DFT results

SCAN+rVV10 predicts that the (1 0 0) FeMoNiRh surface (I-4m2) (film 9.1 angstroms in thickness) (remark: doubtful) has a net magnetization of 0.66 μB/atom. mBEEF gives Al incorporated on the Mg sublattice (4-fold site) in MgO₄V₂ (R3m) (1 in every 4 substituted) (remark: doubtful: it includes the strain energy of another functional's geometry) an energy of substitution of 0.75 eV.